Simulation summary

r2SCAN+rVV10 gives monoclinic (P21/c) Hf0.5Zr0.5O2 with Yb on 6.25% of the cation sites and compensating vacancies on 1.56% of the O sites (stress-free, one quasi-random Hf15Zr15Yb2O63 cell) a mean Born effective charge on Yb atoms of 3.80 e, a mean Born effective charge on Hf atoms of 5.14 e, a mean Born effective charge on Zr atoms of 5.23 e and a mean Born effective charge on O atoms of -2.59 e.

r2SCAN+rVV10 gives polar o-ZrO2 with 12.5% of the cations replaced by Yb and 3.12% of the O sites left vacant as compensation (0 GPa, Zr28Yb4O62 quasirandom supercell, single configuration) a mean Born effective charge on Yb atoms of 3.89 e, a mean Born effective charge on Zr atoms of 5.32 e and a mean Born effective charge on O atoms of -2.65 e.

r2SCAN+rVV10 predicts that polar orthorhombic (Pca21) Hf0.5Zr0.5O2 with Yb on 12.5% of the cation sites and compensating vacancies on 3.12% of the O sites (stress-free, one quasi-random Hf14Zr14Yb4O62 cell) has a mean Born effective charge on Yb atoms of 3.88 e, a mean Born effective charge on Hf atoms of 5.16 e, a mean Born effective charge on Zr atoms of 5.28 e and a mean Born effective charge on O atoms of -2.61 e.